Computed values

* baddeleyite-type hafnium dioxide, In_Hf-S_O associate, q = 0, S = 1/2, 3-fold coordinated O site with a mean Hf–O distance of 2.08 Å, approximate C1 symmetry: r²SCAN on HSE06 geometries (remark: this charge is never the stable one) combined contribution of all hafnium atoms to the net spin magnetisation 0.02 electrons, combined contribution of all indium atoms to the net spin magnetisation 0.01 electrons, combined contribution of all oxygen atoms to the net spin magnetisation 0.51 electrons, combined contribution of all sulfur atoms to the net spin magnetisation 0.46 electrons